Calculated properties

| Crystal | Space group | System | Theory | Result |
|---|---|---|---|---|
| La2BiCuSe5 | Cmc21 | - | r2SCAN+rVV10 | NN Cu–Se separation 2.40 Å; NN Bi–Se separation 2.79 Å; NN La–Se separation 3.01 Å |
| FrSnSb | P6₃mc, No. 186 | - | r2SCAN+rVV10 | NN Sn–Sb separation 2.93 Å; NN Fr–Sb separation 3.84 Å |
| BaPdAg₂In₄ | R-3m, No. 166 | - | r2SCAN | color coordinate L* 81; colour parameter a* 1; CIE b* 4; C* (CIELAB color) 4 |
| Sc₄IrCu₃ | P4/mmm, No. 123 | recoil-free γ-ray resonance absorption by iridium-193 | r2SCAN | Ir isomer shift δ (vs. Ir metal) 2.24 mm/s |
| KSeO3F | P-3m1 | - | r2SCAN | E(VB) − E(VB−1) 0.00 eV |
| C9H10Br2O | P-1 | - | r2SCAN+rVV10 | number of electrons in occupied 2p states per C atom 2.8; centroid of the occupied C 2p PDOS (E_VBM = 0) -4.94 eV; number of electrons in occupied 1s states per H atom 0.7; centroid of the occupied H 1s PDOS (E_VBM = 0) -5.38 eV; number of electrons in occupied 2p states per O atom 4.1; centroid of the occupied O 2p PDOS (E_VBM = 0) -4.62 eV |
| beta-K2SO4-type Tl₂SeO₄ | - | - | r2SCAN + spin-orbit coupling | hole-band spin splitting 0.00 meV; k-linear spin-splitting coefficient of the valence band 0.00 eV Å; conduction band spin-splitting energy 0.00 meV; spin-splitting coefficient α for conduction electrons 0.00 eV Å |
| Ni2IrGe | P4/mmm | - | r2SCAN | D(E_F) with spin-orbit interaction 0.47 per eV per atom |
| Mg3Pd2Au3 | Pmmm | - | r2SCAN | formation energy from the elements -0.58 eV atom⁻¹ |
| Y4PdPt5 | C2/m | - | r2SCAN | ratio of absorption cross-section to particle volume for a small sphere suspended in water at wavelengths of 400 to 700 nm 15 μm²/μm³; ratio of absorption cross-section to particle volume for a small sphere suspended in water at wavelengths of 700 to 1350 nm 6.6 μm²/μm³ |
| Ca5NbN4F2 | Amm2 | - | r2SCAN | elastic shear modulus 34.0 GPa; elastic modulus (E) 88.1 GPa; transverse contraction ratio 0.29; volumetric mass density 3.32 g/cm³; modulus of hydrostatic compression 70.9 GPa; universal elastic anisotropy index 0.79 |
| Cs₂NpV₃F₁₂ | C2/m, No. 12 | - | r2SCAN+U | calculated E_CBM − E_VBM in the gapped spin channel 7.61 eV |